Calculated properties

- EuSe [Fm-3m, No. 225]: LDA mean carrier speed at the Fermi energy 1.577 10⁵ m/s, maximum local spin moment 6.726 Bohr magnetons; vs measured: ordered moment 6.96 μB (NaCl type, for Eu, extrapolated to 0 K)
- ordered W₀.₂₅Mo₀.₇₅S₂ [Imm2, No. 44], (010) in-plane biaxial strain of +3%: PBE+D3(BJ) direction-averaged hole mass mh (harmonic mean) 0.596 m_0, E_strain 25.71 meV per atom, average in-plane stress (tensile positive) 7.759 GPa
- TiAl [P4/nmm, No. 129], uniaxially strained by -1% along [100]: r²SCAN mean density of states in a window of roughly ±0.2 eV centred on EF 0.900 states/eV per atom, mean carrier speed at the Fermi energy 2.612 10⁵ m/s, E_strain 1.019 meV per atom, uniaxial stress σ (positive in tension) -1.677 GPa
- SrAgMnAs₂ [I-4m2, No. 119]: optB88-vdW net spin moment 0.8 μB/atom